Simulation summary

## first activated complex in the rupture of the Hf-O bond of the HfO$_2$ model cluster HfF$_3$-OHf(OH)$_3$ by the F⁻ anion in aqueous medium, 3 further explicit waters, etchant at 1 mol/L, a path on which the metal first binds the new group; at this point: Hf-F forms
ωB97M-V/SMD//B3LYP-D4 results
Hf-O Wiberg bond order (bond to the leaving group): 0.53
intrinsic atomic orbital charge on the central Hf: 1.90 e
intrinsic atomic orbital charge on the leaving O: -0.82 e
Hf-F Wiberg bond order (forming bond): 0.05

## first transition state for Hf–O bond cleavage in Hf(OH)$_3$-OHf(OH)$_3$ (HfO$_2$ cluster model) by HF in water, 1 further explicit water, etchant at 1 mol/L, a path on which the metal first binds the new group; at this point: Hf-F forms and H transfer
ωB97M-V/SMD//B3LYP-D4 results
Hf-O Wiberg bond order (bond to the leaving group): 0.91
intrinsic atomic orbital charge on the central Hf: 1.85 e
intrinsic atomic orbital charge on the leaving O: -0.86 e
Hf-F Wiberg bond order (forming bond): 0.06